DFT results

At the r2SCAN+U level, monoclinic Li2NiCoO4 (lithium nickel cobalt oxide) (No. 12) shows a maximum magnetic moment on an individual atom of 1.57 Bohr magnetons, a μ_0M_s of 0.00 T and an E(lowest non-FM order) − E(FM) of -16 meV per magnetic atom. At the PBE level, Na3BS3 (R-3c) shows a heat of formation of -0.9 eV per atom.